optPBE-vdW predicts that LaIrGe (P-6m2) has an atomic volume of 23 Å^3/atom.